DFT results

[HSE06-D3(BJ)//r²SCAN+rVV10] amorphous Al2O3 with 7.2 OH per nm², reaction O-H* + SiH3Cl → O-SiH2Cl* + H2, 1.11 nm² cell (remark: r2SCAN+rVV10 missed its lab check on barriers; a higher saddle may lie on the way; includes a surface proton's move; one patch of a glass that a learned potential made; other bonds change too; the slab has a lower form): reaction barrier from the adsorbed state = 1.24 eV
[CCSD(T)//PBE0-D3(BJ)] gas-phase reaction Pt(MeCp)HMe2 → Pt(MeCp)Me + CH4 (remark: not checked against measurements; the saddle lies below the separated products): one-step enthalpy of the transition state relative to the reactants at 298 K = 72.1 kJ/mol